DFT results

r²SCAN gives a C vacancy near the interface of SiO2 on 4H-SiC(1-100) (1.2 Å into the 4H-SiC from interface 2, at a site bonded to 4 Si, Fermi level at the VBM of 4H-SiC, against graphite) (remark: one site in one model; not converged with the cell's size; not checked against measurements) a formation energy of the +2 charge state of 2.37 eV. rev-vdW-DF2 gives SiH3 adsorbed on Ru/Si-terminated CsCl-type RuSi(110) precovered with 14.4 Si per nm² (0.97 nm² cell) (remark: this method missed its lab check on clean surfaces; the surface itself rearranges) a formation energy ΔE_f with respect to gaseous SiH4 and H2 of -0.44 eV and an adsorption energy penalty vs. the clean surface (positive = weaker binding) of 0.90 eV. optB88-vdW//rev-vdW-DF2 gives SiH3SiH2SiH2 adsorbed on Si-terminated tetragonal MoSi2(112) precovered with 3.6 (Cp) per nm² (1.65 nm² cell) (remark: the same calculation in rev-vdW-DF2 missed its lab check on clean surfaces; the layer rearranges into a higher form than its reference, and a lower one may exist; the search may have missed a lower arrangement of the layer) a formation energy ΔE_f with respect to gaseous SiH4 and H2 of -0.17 eV. HSE gives oxygen interstitial (O_i) in a-In-Ga-Zn-O with In:Ga:Zn = 2:1:2 (at a site where it rests at charge 0 as a peroxide ion, with O bonded to Ga at 1.93 Å, In at 2.32 Å, In at 2.50 Å, and O bonded to Ga at 1.99 Å, Zn at 2.05 Å, Fermi level at the conduction band minimum, against ½O2) (remark: a learned potential made the glass; not checked against measurements, and a related check on crystals missed; one site in one model; includes a lasting rearrangement of the glass) an energy required to form the defect in charge state -2 of -0.53 eV. r²SCAN gives V_As near the Al2O3/As-terminated In0.5Ga0.5As(001) interface (6.8 Å into the In0.5Ga0.5As from interface 1, the upper As-terminated (001) face of In0.5Ga0.5As against Al2O3, at a site bonded to 2 Ga + 2 In, Fermi level at the VBM of In0.5Ga0.5As, against grey As) (remark: one site in one model; not checked against measurements) a formation energy of the +3 charge state of 3.26 eV, a formation energy of the +2 charge state of 3.04 eV, a formation energy of the +1 charge state of 2.31 eV, a formation energy of the 0 charge state of 2.80 eV and a formation energy of the -1 charge state of 3.25 eV. HSE predicts that interstitial O near the interface of HfO2/SiO2 on Si(110) (2.3 Å into the amorphous HfO2 from interface 3, the second interface of SiO2 with HfO2, bonded to 3 Hf + 1 O at charge 0, bonded to 2 Hf at charge -2, Fermi level at the VBM of Si, against O2 molecules) (remark: one site in one model; not checked against measurements) has a formation energy of the 0 charge state of 0.85 eV. HISS predicts that interstitial H near the interface of Si3N4 on Si(111) (4.1 Å into the Si from interface 2, bonded to 2 Si at charge +1, bonded to 1 Si at charge -1, Fermi level at the VBM of Si, against H2 molecules) (remark: one site in one model; not checked against measurements) has a formation energy of the +1 charge state of 0.45 eV and a formation energy of the 0 charge state of 1.56 eV. optB88-vdW//rev-vdW-DF2 predicts that SiCl3 adsorbed on the Si-terminated Mo3Si(110) surface pre-covered by 8.9 C nm⁻² (1.35 nm² surface supercell) (remark: the same calculation in rev-vdW-DF2 missed its lab check on clean surfaces; the surface itself rearranges; an adsorbed state may be short-lived; may include a further rebuilding of the surface) has a formation energy w.r.t. HCl(g) + SiH4(g) + H2(g) of -3.57 eV and an adsorption energy penalty vs. the clean surface (positive = weaker binding) of 0.25 eV.